- In$_{2}$Si$_{2}$TeS$_{5}$, 2D sheet: HSEsol (remark: doubtful) E$_{vac}$ − E$_{VBM}$ 6.70 eV
- cubic perovskite BaMoO$_{3}$, tin substituting for molybdenum, on 1 of 8 sublattice sites: r2SCAN+SOC DOS near E$_{F}$ (about ±0.4 eV) 0.372 states/eV per atom
- Hf2ZrC2N in P3m1, (11-20) surface, 6.5 Å film: LDA DOS near E$_{F}$ (about ±0.2 eV) 0.508 states/eV per atom
- scheelite-type BaWO4 in I41/a, neutral F interstitial, 24-atom cell, from the pure elements: r2SCAN+rVV10 (remark: doubtful: it includes the strain energy of another functional's geometry) formation energy E$_{f}$ -0.79 eV
- ordered Ge$_{0.8}$Sn$_{0.1}$Si$_{0.1}$ in Cm: PBEsol calculated bandgap energy 0.00 eV
- Sr$_{2}$Cu$_{2}$SiGe$_{3}$ in Pm: GAM (remark: doubtful: it includes the strain energy of another functional's geometry) formation energy referenced to the Cmcm phases of SrCuSi$_{2}$ and SrCuGe$_{2}$ 5.062 meV/atom
- Mo$_{4}$MnB$_{2}$Si in Fmmm, neutral boron antisite on the silicon site, 32-atom supercell: r2SCAN (remark: not the ground state) DOS near E$_{F}$ (about ±0.4 eV) 0.513 states/eV per atom, DOS spin polarization near E$_{F}$ 19.17 %, total magnetic moment per cell 10.48 Bohr magnetons, maximum spin magnetic moment on a single atom 2.717 Bohr magnetons
- Cs5AuAs2 in R-3m, (11-20) surface, 9.2 Å film: HSE06 surface energy σ 0.27 J/m2